Simulation summary

[LAK with a full core hole on r²SCAN geometries] amorphous multicomponent oxide with In, Ga and Zn cations in a mole ratio of 5:1:3, O atom (neighbours Ga at 1.84 Å (which has 4 O), In at 2.19 Å (6 O), In at 2.28 Å (6 O), Zn at 2.35 Å (5 O); 2.68 Å from the defect) at an O vacancy (charge +2; the missing O was bonded to 2 In and 1 Zn; nearest metals Zn at 2.2 Å, In at 2.3 Å, In at 2.7 Å, Zn at 3.2 Å and In at 3.3 Å), 1 eV broadening, energy scale calibrated to ZnO's measured peak (remark: not checked against measurements; a learned potential made the glass): X-ray absorption cross-section σ at O K-edge peak 1 of 2 = 1.43 Mb, cross section at the 2nd of 2 maxima in the O K-edge NEXAFS = 0.62 Mb
[RPBE + transition-state theory with r²SCAN vibrations] vacant Al site on the Al–Cu-terminated (20-1) surface of the C2/m phase of CuAl, top atoms shifted to the lowest form found in the cut's own cell, cell with β = 125° (remark: the same calculation in r2SCAN missed its lab check on pure metals' adatoms; its lowest form is Cu vacancy plus Cu on Al's site; this form of the face wouldn't be stable in equilibrium): log₁₀(D∥ / cm² s⁻¹) of the defect at 300 °C, parallel to [0-10] = -6.8, lg(δD) for surface mass transport parallel to [0-10], δD in cm³/s, T = 100 °C, stoichiometric crystal = -21.2, lg(δD) for surface mass transport parallel to [0-10], δD in cm³/s, T = 300 °C, stoichiometric crystal = -17.3, lg(δD) for surface mass transport parallel to [0-10], δD in cm³/s, T = 400 °C, stoichiometric crystal = -16.2
[scalar-relativistic r²SCAN] isolated neutral Cu–I atom pair, lowest electronic state found, spin-unrestricted: ⟨S^2⟩ at 1.3 Å separation = 0.00, ⟨S^2⟩ at 1.4 Å separation = 0.00, ⟨S^2⟩ at 1.5 Å separation = 0.00, ⟨S^2⟩ at 1.6 Å separation = 0.00, ⟨S^2⟩ at 1.8 Å separation = 0.00, ⟨S^2⟩ at 2 Å separation = 0.00
[r2SCAN meta-GGA] polar orthorhombic (Pca21) ZrO2 with Ce on 6.25% of the cation sites, clamped to the polar phase's (111) plane at -2% biaxial strain, in its own lowest orientation, one quasi-random Zr30Ce2O64 cell (remark: not checked against measurements): short lattice constant of the pseudocubic cell = 5.075 angstrom, bpc (apc ≤ bpc ≤ cpc) = 5.095 angstrom, longest pseudocubic lattice constant = 5.254 angstrom
[PBEsol on r²SCAN+rVV10 geometries] t-ZrO2 (001) slab in vacuum (P42/nmc, 4 cation layers), indexed on a 3.6 × 3.6 × 5.2 Å cell, bare (remark: not checked against measurements): surface formation energy (mean of both faces) = 1.3 J m-2, E_rel (reference: bulk monoclinic P21/c) = 618.4 meV per cation, E_rel of the parent crystal (reference: bulk monoclinic P21/c) = 78.7 meV per cation, magnitude of the vacuum-level step across the film = 0.00 eV
[HSE06 hybrid DFT] cubic boron arsenide, copper replacing boron (remark: this method missed its lab check): maximum stable charge state, q_max = 1 e, lower end of the stable charge-state range = -2 e
[transition-state theory on optB88-vdW//r²SCAN+rVV10] amorphous WO3 with 4.1 OH per nm² (a model of tungsten's native oxide), reaction O-H* + MoF6 → O-MoF5* + HF, 1.46 nm² cell, gas at 10 Pa (remark: r2SCAN+rVV10 missed its lab check on sticking probabilities; an upper limit; one patch of a glass that a learned potential made; with estimated vibrations): log10(r_net / s⁻¹) per site at 150 °C, competing reactions neglected = -5.1, log10(r_net / s⁻¹) per site at 250 °C, competing reactions neglected = -4.2, log10(r_net / s⁻¹) per site at 350 °C, competing reactions neglected = -3.6, log10(r_net / s⁻¹) per site at 450 °C, competing reactions neglected = -3.2
[ωB97M-V//ωB97X-D3(BJ)] gas-phase dissociation FeCp(CO)2 → FeCp(CO) + CO (remark: not checked against measurements): dissociation energy at 0 K = 1.16 eV
[HSE06 hybrid DFT] alpha-quartz silicon dioxide, nitrogen replacing oxygen adjacent to aluminum replacing silicon, charge +1, spin 1/2, about C1 symmetry, nucleus: Si with 3 O at 1.59 to 1.63 Å and 1 N at 1.82 Å, 1.82 Å from the atom with the most spin (remark: the isotropic part lacks core polarization): A_iso(²⁹Si) = 20.0 MHz, ²⁹Si anisotropic HFCC A_aniso (A∥ = A_iso + 2A_aniso) = -1.14 MHz
[rev-vdW-DF2] clean (111) surface of copper, band of the symmetric Hf-Cl stretch of Cl bonded to Hf (one mode per cell) at the reacting site after the step HfCl4 → HfCl3* + Cl*, 0.9 nm² cell (remark: not checked against measurements; the product may have lower forms): IR intensity per cell with the field normal to the surface = 11 km/mol
[HSE06 ΔSCF on r²SCAN geometries] a-Ga2O3, Ga atom (with a share of the trapped electrons; neighbours O at 1.91, 1.93 and 2.10 Å; nearest metal Ga at 2.48 Å; 3.69 Å from the defect) at interstitial H (charge -1; as a hydroxyl; nearest metals Ga at 2.4 Å, Ga at 2.7 Å, Ga at 3.6 Å, Ga at 3.7 Å and Ga at 3.7 Å) (remark: not checked against measurements; a learned potential made the glass; metals trap two of the electrons, and in HSE06 such forms are almost never as stable as charge +1; without the cell's charged background, about 0.2 eV higher per unit of positive charge): Ga 2p core-level binding energy shift relative to the Ga average in the defect-free film = -0.70 eV
[r²SCAN+rVV10//rev-vdW-DF2] CH3Cl(ads) on Co(0001) (remark: the same calculation in rev-vdW-DF2 missed its lab check on binding energies): harmonic Gibbs free energy of adsorption at 10 Pa and 200 °C = 0.51 eV, harmonic Gibbs free energy of adsorption at 10 Pa and 300 °C = 0.72 eV, harmonic Gibbs free energy of adsorption at 10 Pa and 400 °C = 0.93 eV
[ωB97M-V//ωB97X-D3(BJ)] gaseous TiCl3(NCO), name: trichloro(isocyanato)titanium (remark: not checked against measurements): IE_v = 11.40 eV, ionization energy (adiabatic) = 10.94 eV, EA_v = 2.45 eV, adiabatic EA = 3.11 eV, vertical electron detachment energy of the anion = 3.65 eV
[PBE0-D3(BJ)//ωB97X-D3(BJ)] the gas-phase dissociation HfOI → HfO + I (remark: not checked against measurements): dissociation energy at 0 K = 2.99 eV
[LAK on r²SCAN geometries] indium zinc oxide (amorphous, 5 In per 1 Zn), O atom (bonded to 2 In and 2 Zn; to 3 In and 1 Zn without the defect; 3.31 Å from the defect) at an O vacancy holding one H (charge +1; as H on metal; the missing O was bonded to 4 In and 1 Zn; nearest metals Zn at 1.9 Å, In at 2.4 Å, In at 2.6 Å, In at 2.8 Å and In at 2.8 Å) (remark: such values missed their lab check; a learned potential made the glass): ¹⁷O QCC (C_Q) = -2.01 MHz
[r²SCAN+rVV10] Cl-covered GaAs(110) at a coverage of 11.8 Cl atoms/nm², starting from the clean surface, 1.35 nm² cell (remark: a rebuilt layer, which a real surface needn't reach; from a provisional projection): average ICOHP of the intact As–Ga back bonds before surface modification (lifted surface As bonded to 1 added Cl) = -5.55 eV, ⟨ICOHP⟩ of intact As–Ga back bonds after modification (lifted surface As carrying 1 added Cl) = -5.26 eV